Computed values

compound, space group, theory, result
Ba2LaAsO6, Fm-3m, HSE, theoretical direct gap E_g^dir 5.70 eV; theoretical E_gap with SO coupling 5.65 eV
SnInAuS₃, #63, r²SCAN, theoretical direct gap E_g^dir 1.04 eV; theoretical E_gap with SO coupling 0.91 eV
Pt₅Tl₂S₆, #14, r²SCAN, theoretical direct gap E_g^dir 1.31 eV; theoretical E_gap with SO coupling 1.04 eV
In₂PbBr₈, #15, r²SCAN+rVV10, theoretical direct gap E_g^dir 3.02 eV; theoretical E_gap with SO coupling 2.92 eV
Rb3K3PbBr8, R-3m, HSE, theoretical direct gap E_g^dir 4.89 eV; theoretical E_gap with SO coupling 4.13 eV; theoretical SOC-corrected minimum direct gap 4.25 eV
calcium monosilicide, #19, HSE, theoretical direct gap E_g^dir 1.01 eV; theoretical E_gap with SO coupling 0.82 eV
CrMnTl₂Br₆, #87, HSE, theoretical direct gap E_g^dir 2.78 eV; theoretical E_gap with SO coupling 2.71 eV
C5H4O2N2, P21, r²SCAN+rVV10, theoretical direct gap E_g^dir 3.10 eV